DFT results

gas-phase dissociative ionization e⁻ + SiMe(SH) → SiMe + SH⁺ + 2 e⁻ by B2GP-PLYP-D3(BJ)//ωB97X-D3(BJ) (remark: not checked against measurements) -> thermochemical threshold energy at 0 K 14.04 eV
substitutional Mo on one Si site 2.5 Å below the Si-terminated (112) surface of tetragonal MoSi2 by r2SCAN+rVV10 on rescaled rev-vdW-DF2 geometries (remark: the same calculation in rev-vdW-DF2 missed its lab check on pure metals) -> substitution energy (Mo taken from solid Mo, Si returned to solid Si) 2.08 eV, segregation energy (from the like site 4.4 Å deep, negative if this site is favored) -0.38 eV
H-saturated Si(110) (one H bonded to each top Si atom) after 6.4 H per nm² has been adsorbed, reaction 1/2 H2(g) → H(surface), 1.25 nm² cell by HSE06//r2SCAN+rVV10 (remark: r2SCAN+rVV10 missed its lab check on metals; a rebuilt layer, which a real surface needn't reach) -> mean reaction energy (from zero up to this coverage) 0.04 eV, mean reaction energy (from 4.8 per nm² up to this coverage) -0.04 eV
low-density amorphous InGaZnO4 (4.75 g/cm³), O atom (neighbours Ga at 1.78 Å (which has 4 O), Ga at 1.79 Å (3 O); 2.83 Å from the defect) at interstitial H (charge -1; as H on metal; nearest metals Ga at 1.6 Å, Ga at 3.3 Å, Zn at 3.5 Å, Zn at 3.5 Å and Ga at 3.6 Å) by HSE06 ΔSCF on r2SCAN geometries (remark: not checked against measurements; a learned potential made the glass; usually not the lowest form at this charge; includes a lasting rearrangement of the glass; without the cell's charged background, about 0.2 eV higher per unit of positive charge) -> core-level O 1s binding-energy shift (relative to its element's mean in the defect-free film) -1.23 eV
β-Si3N4(0001) with 6.0 NH2 and 6.0 NH per nm², Hf atom (in Cl2H3HfN2; bonded to 2 N and 2 Cl, and to 4 N of the surface) of the adsorbed product of the step N-HfCl3* + N2H4 → N-HfCl2(NHNH2)* + HCl (earlier: HfCl4 binds at N-H and loses Cl as HCl), coverage 0.67 per nm² by r2SCAN ΔSCF on r2SCAN+rVV10 geometries (remark: its lab check passed, but had no case like this; its calibration, in a metal, may not carry over; the product may have lower forms; less sure for a transition metal in a compound) -> core-level Hf 4f7/2 binding energy (from the vacuum level of the adsorbate-free surface, calibrated to one measured line) 19.99 eV
product complex (PC) of MoF6(g) + Si(NH2)3(g) → MoF5(g) + SiF(NH2)3(g), doublet; second reactant: a molecular model of a K centre, which is a threefold Si with an unpaired electron; surface modeled: silicon nitride by PW6B95-D3(BJ)//ωB97X-D3(BJ) (remark: not checked against measurements) -> enthalpy at 298 K relative to the separated reactants -448.9 kJ/mol
α-cristobalite SiO2(101) with 4.9 single silanols per nm², etch step (*O)2GeF2 + H2O(g) → (*O)GeF2(OH) + *OH (H2O breaking the Ge-O back bond; once the site has reacted with 1 HF; Ge in place of the reacting Si atom), 1.63 nm² cell by HSE06-D3(BJ)//r2SCAN+rVV10 with a ωB97M-V cluster correction (remark: not checked against measurements) -> adsorption energy before reaction (negative if bound) -0.47 eV, reaction energy (from the separated reactants to the product) -0.03 eV
CH3C(O)NCH adsorbed on the Ir(111) surface by RPBE//rev-vdW-DF2 (remark: the same calculation in rev-vdW-DF2 missed its lab check) -> formation energy (against CH4(g), NH3(g), H2O(g) and H2(g)) 4.82 eV
AlN(0001) with 75% NH2 and 25% NH3 on the top-layer Al sites, F atom (no bond to the surface; accepting 3 H bonds from N) of reacted hexafluorobutadiene (split into C4HF5 (with H from the slab, on N) and F (with no bond to the surface)), coverage 1.00 per nm² by r2SCAN on r2SCAN+rVV10 geometries (remark: the slab has an unscreened polarization field; other products may be lower) -> Bader charge of F (ground state) -0.80 e, Bader charge of F (with the core hole, counting its charge) -0.01 e, adsorbate's gain of Bader electrons with the core hole (which overstates the charge transfer) 0.18
fluorinated monoclinic HfO2(001), with 7.6 bridging F per nm², recoil ejection of Hf from the surface, kick along the outward normal to the Hf atom, which has 4 Hf-O and 2 Hf-F bonds to the surface and lies 1.13 Å below the highest atom, 1.06 nm² cell at 0 K by r2SCAN (remark: not checked against measurements) -> frozen-atom removal energy (to take neutral Hf far away with every atom frozen) 25.41 eV
non-crystalline In–Ga–Zn oxide with [In]:[Ga]:[Zn] = 3:1:2, Ga atom (bonded to 4 O; 3.35 Å from the defect) at an O vacancy holding one H (charge +1; as H on metal; the missing O was bonded to 4 In; nearest metals In at 2.1 Å, In at 2.3 Å, In at 2.3 Å, In at 2.5 Å and Ga at 3.5 Å) by r2SCAN (remark: not checked against measurements; a learned potential made the glass; without the cell's charged background, about 0.2 eV higher per unit of positive charge; with the core hole its sign may differ) -> initial-state Ga 1s binding-energy shift (relative to its element's mean in the defect-free film) 0.07 eV, initial-state Ga 1s binding-energy shift (relative to the same atom without the defect) 0.05 eV
non-crystalline In–Ga–Zn oxide with [In]:[Ga]:[Zn] = 1:3:6, Zn atom (neighbours O at 1.92, 1.97 and 1.98 Å; nearest metal Zn at 2.99 Å; 1.75 Å from the defect) at an O vacancy (charge +1; the missing O was bonded to 1 Ga and 2 Zn; nearest metals Zn at 1.8 Å, Ga at 1.8 Å, Ga at 2.8 Å, Zn at 2.9 Å and Zn at 3.4 Å) by LAK on r2SCAN geometries (remark: not checked against measurements; a learned potential made the glass; it may ionize in a larger cell; the isotropic part lacks core polarization; this form is never the stable one in HSE06) -> isotropic ⁶⁷Zn hyperfine coupling 248 MHz, principal ⁶⁷Zn hyperfine value (smallest in size) 238 MHz, principal ⁶⁷Zn hyperfine value (middle in size) 239 MHz, principal ⁶⁷Zn hyperfine value (largest in size) 266 MHz
pristine Ru(0001), surface Ru atom (bonded to 9 Ru, and to Si of the adsorbate; level with the adsorbate-free surface's top heavy atom) beside reacted SiMe2Cl2 (split into C2H6ClSi (on Ru) and Cl (on Ru)), coverage 0.99 per nm² by r2SCAN ΔSCF on r2SCAN+rVV10 geometries (remark: its lab check passed, but had no case like this; other products may be lower) -> core-level Ru 3d5/2 binding energy (from the Fermi level, calibrated to one measured line) 279.61 eV, core-level Ru 3d5/2 binding-energy shift (relative to the substrate's own line) -0.38 eV, initial-state part of the Ru 3d5/2 shift (relative to the substrate's own line) -0.43 eV, final-state (screening) part of the Ru 3d5/2 shift (relative to the substrate's own line) 0.05 eV
intermediate of the gas-phase reaction Zr(N(CH3)2)4 + cyclo[OSiH2OSiH2] → Zr(OSiH2OSiH2N(CH3)2)(N(CH3)2)3, singlet, with both the old and the new bonds; second reactant: a molecular model of a siloxane ring of two Si; surface modeled: silica by PBE0-D3(BJ)//ωB97X-D3(BJ) (remark: not checked against measurements) -> enthalpy at 298 K relative to the separated reactants -129.3 kJ/mol
CoSi(100) slab with one Ge atom substituted at the Co site 4.3 Å below its Co/Si-terminated surface by rev-vdW-DF2 (remark: this method missed its lab check on pure metals; the clean slab may be magnetic) -> substitution energy (Ge taken from solid Ge, Co returned to ferromagnetic solid Co) 3.54 eV
amorphous SiOₓ with x = 1.5 (modelled as Si44O66), reaction Si-Si + HF → Si-F + H-Si of one molecule with one Si-Si bond, at one 2.42 Å bond picked for a low transition state, with the attacked Si bonded to 2 O and 2 Si, and the leaving Si to 2 O and 2 Si at angles of 101°, 105° and 125° to the bond, at the transition state by r2SCAN+rVV10 (remark: the glass is a bond-switching model; other bonds change too) -> imaginary wavenumber with the rest of the glass held still 849 cm-1, distance from the attacked Si to the leaving Si 2.78 Å, distance from the attacked Si to the molecule's F 2.45 Å, distance from the molecule's F to the transferred H 1.32 Å, distance from the leaving Si to the transferred H 1.76 Å
layer of adsorbed CH3C on the Si-terminated PtSi(011) slab (axes labelled so that b < a < c), 1.58 nm² cell by rev-vdW-DF2 (remark: not checked against measurements; the surface itself rearranges; at best metastable in rev-vdW-DF2) -> mean formation energy per adsorbate (5.1 per nm², against CH4(g) and H2(g)) 2.40 eV, mean formation energy per adsorbate (8.2 per nm², against CH4(g) and H2(g)) 2.60 eV
TiI3(ads) → TiI2(ads) + I(ads) on Al-terminated Al3Ti(110) by rev-vdW-DF2 (remark: this method puts whole depositions too far uphill) -> reaction energy (each species adsorbed separately) 0.16 eV
gaseous tetracarbonylnickel (Ni(CO)4), C atom (bonded to O and Ni; one of 4 alike), isolated molecule by RPBE ΔSCF on r2SCAN+rVV10 geometries (remark: its lab check passed, but lacked some of these elements) -> core-level C 1s binding energy (from the vacuum level, calibrated to one measured line) 293.67 eV, core-level C 1s binding-energy shift (relative to C bonded to 4 H in gaseous CH4) 2.83 eV
otherwise H-terminated Al0.25Ga0.75N(0001), reaction CH3* + H* → CH4(g) (recombinative desorption) at two neighbouring top atoms (Ga-CH3 and Ga-H), H on three top atoms in four, 1.04 nm² cell by rev-vdW-DF2//r2SCAN+rVV10 (remark: not checked against measurements; one random arrangement of the alloy) -> reaction energy (to the separated products) 1.96 eV, reaction energy (to the adsorbed products, before desorption) 1.72 eV, desorption energy of the gaseous product 0.24 eV
the gas-phase reaction Co(Me-amd)2 → CoH(Me-amd) + CH3NC(CH3)NCH2, Me-amd: N,N'-dimethylacetamidinate by ωB97M-V//PBE0-D3(BJ) (remark: not checked against measurements; a ground state's spin is unsure) -> reaction enthalpy at 298 K 261.0 kJ/mol
bare RuAl(110), surface Ru atom (bonded to 6 Al and 4 Ru, and to C of the adsorbate; 0.1 Å above the adsorbate-free surface's top heavy atom; one of 2 alike) beside reacted Mo(CO)6 (split into C5MoO5 (on Al and Ru) and CO (on Al and Ru)), coverage 1.00 per nm² by RPBE ΔSCF on r2SCAN+rVV10 geometries (remark: its lab check passed, but had no case like this; other products may be lower) -> core-level Ru 3d5/2 binding-energy shift (relative to the substrate's own line) 0.03 eV
gaseous GaCl2(OH2), name: aquadichlorogallium by binary-encounter-Bethe (BEB) theory on Hartree-Fock orbitals with an ωB97M-V threshold (remark: not checked against measurements) -> peak total electron-impact ionization cross section 11.3 Å², electron energy at the peak of the ionization cross section 74 eV
dissociative electron attachment to gas-phase MnBr(CO) producing MnBr⁻ and CO by CCSD(T)//ωB97X-D3(BJ) (remark: not checked against measurements; spin-contaminated) -> thermochemical threshold energy at 0 K -1.11 eV